DFT results

the reaction CH3C(C)CHC(CH2)CH2* + O* → CH3C(C)CC(CH2)CH2* + OH* on Ru(10-15) / harmonic transition-state theory on r²SCAN+rVV10//rev-vdW-DF2 (remark: the same calculation in rev-vdW-DF2 missed its lab check on barriers) / log10 of the forward rate constant in s⁻¹ (200 °C, per site at unit coverages) -3.5 / log10 of the forward rate constant in s⁻¹ (300 °C, per site at unit coverages) -0.5 / log10 of the forward rate constant in s⁻¹ (400 °C, per site at unit coverages) 1.6 / log10 of the backward rate constant in s⁻¹ (300 °C, per site at unit coverages) 2.6